Simulation summary

Crystal & Symmetry & System & Functional & Remark & Result \\
\hline
KTlH$_4$N$_2$ & Pm, no. 6 & - & AM05 & - & hole effective mass m$_h$* harmonically averaged over directions 0.559 m0 \\
Ca$_2$TlTaO$_6$ & P4/mmm, no. 123 & - & r²SCAN+D3(BJ) & doubtful: the gap is so narrow that the bands may be inverted & hole effective mass m$_h$* harmonically averaged over directions 0.486 m0 \\
Y$_3$InAlN$_5$ & Cm, no. 8 & - & r²SCAN & - & hole effective mass m$_h$* harmonically averaged over directions 0.631 m0 \\
MnPS3 & C2/m & -0.75% uniaxial strain along [010] & rev-vdW-DF2 & doubtful & hole effective mass m$_h$* harmonically averaged over directions 1.036 m0 \\
ordered MoS$_{0.25}$Se$_{1.75}$ & P3m1, no. 156 & +1% biaxial strain parallel to (0001), zero out-of-plane strain & PBE+D3(BJ) & - & hole effective mass m$_h$* harmonically averaged over directions 1.003 m0; strain energy 2.452 meV/atom; half-trace of the in-plane stress tensor (compression negative) 2.231 GPa \\
ordered MgS$_{0.2}$Te$_{0.8}$ & R3m, no. 160 & - & LDA & - & hole effective mass m$_h$* harmonically averaged over directions 0.463 m0 \\
zinc-blende GeC & F-43m & -2.25% biaxial strain in the (110) plane & GLLB-SC & - & hole effective mass m$_h$* harmonically averaged over directions 0.361 m0 \\
Mg$_2$TiGeO$_6$ & R3, no. 146 & +1.2% isotropic strain within the (0001) plane & PBEsol & doubtful & hole effective mass m$_h$* harmonically averaged over directions 1.248 m0 \\
ordered YSc$_{1.5}$Al$_{0.5}$N$_3$ & Cm, no. 8 & - & revTPSS & doubtful: the gap is so narrow that the bands may be inverted & hole effective mass m$_h$* harmonically averaged over directions 0.459 m0 \\
GeBi$_3$SbTe$_7$ & P3m1, no. 156 & at 4 gigapascals & rev-vdW-DF2 & doubtful: the gap is so narrow that the bands may be inverted & hole effective mass m$_h$* harmonically averaged over directions 0.024 m0 \\
GaPO$_4$ (gallium(III) phosphate) & I-4, no. 82 & - & GLLB-SC & doubtful & hole effective mass m$_h$* harmonically averaged over directions 5.382 m0 \\
CsLaZr$_2$O$_6$ & Amm2, no. 38 & -1% uniaxial strain parallel to [010] & r²SCAN & - & hole effective mass m$_h$* harmonically averaged over directions 1.399 m0; strain energy 1.043 meV/atom; stress along the uniaxial loading direction (positive for tension) -2.283 GPa \\